- La2ZrRh4Ge3 [P-4m2]: r2SCAN reflectance (450 nm) 43 %, reflectance (550 nm) 48 %, reflectance (633 nm) 47 %, reflectance (650 nm) 46 %
- La4PtPTe2 [P2/m]: r2SCAN+rVV10 reflectance (450 nm) 32 %, reflectance (550 nm) 28 %, reflectance (633 nm) 24 %, reflectance (650 nm) 24 %